Computed values

## Sr3CaMg3 (space group Cmmm)
r2SCAN results
average imaginary part of the interband relative permittivity (800–2500 nm): 24

## Al<sub>6</sub>AuGe<sub>4</sub>La<sub>2</sub> (space group R-3m)
r2SCAN results
average imaginary part of the interband relative permittivity (800–2500 nm): 15